crystal	symmetry	case	theory	remark	result
HfO2/SiO2 bilayer on (001)-oriented Si0.75Ge0.25 epitaxially strained to the Si lattice	-	O atom (bonded to 2 Si at 1.61 to 1.63 Å with an angle of 149°; 2.2 Å from the defect's centre; at the Si0.75Ge0.25/SiO2 interface at the channel's lower face) at a Si dangling bond (backed by two Ge and one O) with added Br (charge 0; 0.6 Å into the amorphous SiO2 from the Si0.75Ge0.25/SiO2 interface at the channel's lower face) in a stack	r2SCAN ΔSCF on HSE06 geometries	atoms' shifts narrowly missed their lab check; one small model of the interface; the alloy is an ordered stand-in	O 1s XPS peak shift on the binding-energy scale, measured from the mean position inside the defect-free amorphous SiO2 covering the top of the channel -1.11 eV
amorphous In-Ga-Zn oxide (In:Ga:Zn = 2:1:3)	-	O atom (neighbours Ga at 1.84 Å (which has 4 O), Zn at 2.03 Å (4 O), In at 2.17 Å (6 O), In at 2.20 Å (6 O)), defect-free, quenched sample 3	r2SCAN ΔSCF	not checked against measurements; a learned potential made the glass	oxygen 1s core-level binding energy minus its mean value in the film without defects 0.08 eV
amorphous oxide with a metal composition of In:Ga:Zn = 3:2:1	-	O atom (of a hydroxyl; neighbours Zn at 2.01 Å (which has 4 O), Ga at 2.03 Å (5 O), Zn at 2.12 Å (4 O); H at 0.992 Å; 0.99 Å from the defect) at interstitial H (charge +1; as a hydroxyl; nearest metals Ga at 2.4 Å, Zn at 2.4 Å, Zn at 2.6 Å, In at 2.6 Å and In at 2.7 Å)	HSE06 ΔSCF on r2SCAN geometries	a learned potential made the glass; without the cell's charged background, about 0.2 eV higher per unit of positive charge	oxygen 1s core-level binding energy minus its mean value in the film without defects 0.87 eV
amorphous In2O3	-	hydroxyl's O at an O vacancy holding two H (charge +2)	LAK ΔSCF on r2SCAN geometries	a learned potential made the glass; without the cell's charged background, about 0.2 eV higher per unit of positive charge	mean O 1s binding energy of 7 sites minus that of all O atoms in the defect-free film 2.14 eV; lowest O 1s core-level shift among 7 sites, relative to the mean O 1s binding energy of the defect-free film 1.63 eV; O 1s chemical shift with respect to the average O 1s binding energy in the defect-free film, highest of 7 sites 2.79 eV
SiO2 on (110) silicon	-	O atom (bonded to 2 Si at 1.61 to 1.62 Å with an angle of 141°; 2.0 Å from the defect's centre; 1.8 Å into the amorphous SiO2 from the interface) at a Si dangling bond (backed by two O and one Si) with added F (charge 0; 1.7 Å into the amorphous SiO2 from the interface) in a stack	HSE06 ΔSCF	atoms' shifts narrowly missed their lab check; one small model of the interface	O 1s BE shift vs. the same atom without the defect 0.21 eV
SiO2/Al0.25Ga0.75N stack with interfaces on the polar Al0.25Ga0.75N faces	-	O atom (bonded to 1 Si at 1.63 Å and 2 Ga at 1.93 to 2.06 Å; 1.8 Å from the defect's centre; 0.6 Å into the amorphous SiO2 from the interface at the metal face (0001) of Al0.25Ga0.75N) at a Ga dangling bond (backed by three N) with added F (charge 0; at the interface at the metal face (0001) of Al0.25Ga0.75N) in a stack	HSE06 ΔSCF	atoms' shifts narrowly missed their lab check; one small model of the interface; the passivant doesn't stay bonded at the defect; the defect has rebonded away from its first site	core-level shift (CLS) of O 1s from its mean binding energy inside the pristine (defect-free) amorphous SiO2 -0.74 eV
pristine (001) facet of C54-type TiSi2	-	O atom (in C6MoO5; bonded to C, and to Ti of the surface) of reacted Mo(CO)6 (split into C6MoO5 (on Si and Ti) and O (on Si and Ti)), coverage 0.64 per nm²	RPBE ΔSCF on r2SCAN+rVV10 geometries	not checked against measurements; the thin slab distorts; the surface is metastable, as it has a lower form; other products may be lower	O 1s XPS chemical shift (work function of the adsorbate-free surface added) from O bound to C in gas-phase molybdenum hexacarbonyl -2.89 eV
amorphous oxide with a metal composition of In:Ga:Zn = 4:1:1	-	O atom (neighbours Zn at 1.99 Å (which has 4 O), In at 2.14 Å (5 O), In at 2.23 Å (6 O), In at 2.34 Å (6 O)), defect-free, quenched sample 6	LAK ΔSCF on r2SCAN geometries	not checked against measurements; a learned potential made the glass	oxygen 1s core-level binding energy minus its mean value in the film without defects 0.04 eV
low quartz (silica)	-	Sn–K complex (Sn_Si–K_i), charge +1, atom: O with 1 Si at 1.62 Å, 1 Sn at 1.94 Å and 1 K at 2.85 Å, 1.9 Å from the defect	HSE06 ΔSCF on r2SCAN geometries	such values missed their lab check	O 1s core-level shift relative to the perfect crystal 0.34 eV
amorphous SiO2 on amorphous InGaZnO4	-	O atom (bonded to 1 Ga at 1.84 Å, 1 Zn at 2.16 Å and 2 In at 2.22 to 2.44 Å; 2.8 Å from the defect's centre; 3.8 Å into the amorphous InGaZnO4 from the interface) at interstitial O (charge -2; 3.6 Å into the amorphous InGaZnO4 from the interface) in a stack	r2SCAN ΔSCF on HSE06 geometries	atoms' shifts narrowly missed their lab check; one small model of the interface; includes a wider rearrangement of the stack	core-level shift (CLS) of O 1s from its mean binding energy inside the pristine (defect-free) amorphous InGaZnO4 -0.47 eV
HfO2/SiO2/Si(110)	-	O atom (bonded to 3 Hf at 2.03 to 2.29 Å; 2.4 Å from the defect's centre; 3.2 Å into the amorphous HfO2 from the SiO2/HfO2 interface nearest the channel's upper face) at an O vacancy (charge 0; 2.9 Å into the amorphous HfO2 from the SiO2/HfO2 interface nearest the channel's upper face) in a stack	PBEsol ΔSCF on HSE06 geometries	atoms' shifts narrowly missed their lab check; one small model of the interface; not converged with the cell's size	O 1s BE shift vs. the same atom without the defect -0.10 eV; O 1s binding-energy shift excluding final-state screening, vs. the same atom with no defect 0.06 eV
amorphous In-Ga oxide (In:Ga = 1:1)	-	O atom (neighbours Ga at 1.89 Å (which has 4 O), Ga at 1.92 Å (4 O), Ga at 1.97 Å (5 O); 2.43 Å from the defect) at an O vacancy holding one H (charge +1; as H on metal; the missing O was bonded to 3 Ga; nearest metals Ga at 1.7 Å, Ga at 2.0 Å, Ga at 2.3 Å, Ga at 3.3 Å and In at 3.5 Å)	r2SCAN ΔSCF	not checked against measurements; a learned potential made the glass; without the cell's charged background, about 0.2 eV higher per unit of positive charge	oxygen 1s core-level binding energy minus its mean value in the film without defects 1.04 eV
amorphous HfO2 on amorphous In3GaZn2O8	-	O atom (bonded to 1 O at 1.45 Å and 2 Hf at 2.05 to 2.23 Å; bonded to the added O; 0.9 Å into the amorphous HfO2 from the interface) at interstitial O (charge 0; 1.0 Å into the amorphous HfO2 from the interface) in a stack	r2SCAN ΔSCF on HSE06 geometries	atoms' shifts narrowly missed their lab check; one small model of the interface	core-level shift (CLS) of O 1s from its mean binding energy inside the pristine (defect-free) amorphous HfO2 1.89 eV
amorphous In-Zn mixed oxide with a molar In-to-Zn ratio of 1:3	-	O atom (neighbours Zn at 1.90 Å (which has 3 O), Zn at 1.95 Å (4 O), Zn at 2.02 Å (4 O), Zn at 2.16 Å (5 O); 2.62 Å from the defect) at an O vacancy holding one H (charge -1; as H on metal; the missing O was bonded to 2 In and 1 Zn; nearest metals Zn at 1.9 Å, In at 2.1 Å, In at 2.2 Å, Zn at 2.6 Å and Zn at 2.9 Å)	HSE06 ΔSCF on r2SCAN geometries	not checked against measurements; a learned potential made the glass; it may ionize in a larger cell; metals trap two of the electrons, and in HSE06 such forms are almost never as stable as charge +1; without the cell's charged background, about 0.2 eV higher per unit of positive charge	oxygen 1s core-level binding energy minus its mean value in the film without defects 0.06 eV
SiO2/GaN(1-100)	-	O atom (bonded to 2 Si at 1.59 to 1.65 Å with an angle of 129°; 3.9 Å from the defect's centre; 3.3 Å into the amorphous SiO2 from the interface) at an N vacancy (charge +3; 0.6 Å into the GaN from the interface) in a stack	HSE06 ΔSCF	atoms' shifts narrowly missed their lab check; one small model of the interface; includes a wider rearrangement of the stack; atoms move off their sites; not converged with the cell's size	O 1s BE shift vs. the same atom without the defect 4.62 eV
monoclinic gallium oxide	-	Be–Hf complex (Be_Ga–Hf_Ga), charge 0, on the Ga site with 6 O at 1.94 to 2.08 Å and the Ga site with 4 O at 1.84 to 1.87 Å, atom: O with 1 Be at 1.73 Å, 1 Ga at 1.97 Å and 1 Hf at 1.97 Å, 1.7 Å from the defect	r2SCAN ΔSCF	such values missed their lab check	ΔE_B(O 1s) relative to the same site in the perfect lattice -0.27 eV; O 1s XPS chemical shift vs. the mean of all oxygen sites in the defect-free crystal -0.49 eV; initial-state contribution to the O 1s core-level shift relative to the same site in the perfect crystal -0.29 eV; ΔE_B(O 1s) due to final-state effects (vs. the same site in the pristine host) 0.02 eV
amorphous oxide with a metal composition of In:Ga:Zn = 1:2:1	-	O atom (of a hydroxyl; neighbours Ga at 1.88 Å (which has 4 O), Zn at 2.07 Å (4 O); H at 0.969 Å; 0.97 Å from the defect) at interstitial H (charge -1; as a hydroxyl; nearest metals Ga at 2.4 Å, Zn at 2.6 Å, In at 3.0 Å, Ga at 3.1 Å and Ga at 3.5 Å)	LAK ΔSCF on r2SCAN geometries	a learned potential made the glass; it may ionize in a larger cell; metals trap two of the electrons, and in HSE06 such forms are almost never as stable as charge +1; without the cell's charged background, about 0.2 eV higher per unit of positive charge	oxygen 1s core-level binding energy minus its mean value in the film without defects 1.92 eV
AlAs (aluminum arsenide)	-	O–vacancy complex (O_As–V_Al), charge -2, atom: O with 3 Al at 1.91 Å, part of the defect	PBEsol ΔSCF on r2SCAN geometries	such values missed their lab check; one k-point can split like atoms by about 0.3 eV	O 1s core-level binding energy shift relative to substitutional O on the As site in charge state +1 -0.77 eV
amorphous In-Ga oxide (In:Ga = 1:5)	-	O atom (neighbours Ga at 1.88 Å (which has 5 O), Ga at 1.91 Å (4 O), Ga at 2.00 Å (4 O); 2.5 Å from the defect) at interstitial H (charge -1; as H on metal; nearest metals Ga at 1.6 Å, Ga at 2.3 Å, Ga at 2.4 Å, Ga at 2.8 Å and Ga at 3.0 Å)	LAK ΔSCF on r2SCAN geometries	not checked against measurements; a learned potential made the glass; usually not the lowest form at this charge; without the cell's charged background, about 0.2 eV higher per unit of positive charge	oxygen 1s core-level binding energy minus its mean value in the film without defects -0.49 eV
amorphous oxide with a metal composition of In:Ga:Zn = 2:1:2	-	O atom (neighbours Ga at 1.84 Å (which has 4 O), Ga at 1.85 Å (4 O), Zn at 1.98 Å (4 O)), defect-free, quenched sample 7	r2SCAN ΔSCF	not checked against measurements; a learned potential made the glass	oxygen 1s core-level binding energy minus its mean value in the film without defects 0.71 eV
hydroxylated α-Al2O3(0001) (15.3 bridging OH/nm²)	-	O atom (in C4H10AlO4; bonded to H and O; accepting an H bond from O, donating an H bond to O) of the adsorbed product of the step O-AlMe(OiPr)* + O3 → O-AlMe(OCMe2-OOOH)* (earlier: AlMe2(OiPr) monomer binds at O-H and loses Me as CH4), coverage 0.73 per nm²	HSE06 ΔSCF on r2SCAN+rVV10 geometries	not checked against measurements; the product may have lower forms; less sure, as electrons probably drifted into a level that the hole pulls down	O 1s BE shift (reference: O attached to O in O3 vapor) -4.15 eV
amorphous In-Zn mixed oxide with a molar In-to-Zn ratio of 1:5	-	O atom (neighbours Zn at 1.89 Å (which has 4 O), Zn at 1.95 Å (4 O), Zn at 1.98 Å (4 O), Zn at 2.05 Å (4 O); 3.9 Å from the defect) at an O vacancy (charge +2; the missing O was bonded to 2 In and 2 Zn; nearest metals In at 2.2 Å, Zn at 2.2 Å, In at 2.4 Å, Zn at 2.5 Å and Zn at 3.2 Å)	r2SCAN ΔSCF	not checked against measurements; a learned potential made the glass; the structure isn't a minimum in HSE06; without the cell's charged background, about 0.2 eV higher per unit of positive charge	oxygen 1s core-level binding energy minus its mean value in the film without defects 0.09 eV
monoclinic HfO2	P21/c	interstitial Co, charge -1, atom: O with 1 Co at 1.88 Å and 3 Hf at 2.07 to 2.18 Å, 1.9 Å from the defect	PBEsol ΔSCF on r2SCAN geometries	such values missed their lab check	ΔE_B(O 1s) relative to the same site in the perfect lattice 0.53 eV; O 1s XPS chemical shift vs. the mean of all oxygen sites in the defect-free crystal 0.29 eV
amorphous Ga-Zn oxide (Ga:Zn = 1:1)	-	O atom (neighbours Ga at 1.90 Å (which has 4 O), Zn at 1.95 Å (5 O), Zn at 1.96 Å (4 O); 2.51 Å from the defect) at interstitial H (charge -1; as H on metal; nearest metals Zn at 1.6 Å, Ga at 1.8 Å, Zn at 2.4 Å, Ga at 3.0 Å and Zn at 3.1 Å)	LAK ΔSCF on r2SCAN geometries	not checked against measurements; a learned potential made the glass; usually not the lowest form at this charge; without the cell's charged background, about 0.2 eV higher per unit of positive charge	oxygen 1s core-level binding energy minus its mean value in the film without defects -0.73 eV